DFT results

r²SCAN fit to orders, Monte Carlo run on chromium(II) orthosilicate in Fddd, orthorhombic, transition: Néel (remark: from a doubtful fit) finished: Néel temperature from energy mapping = 175 K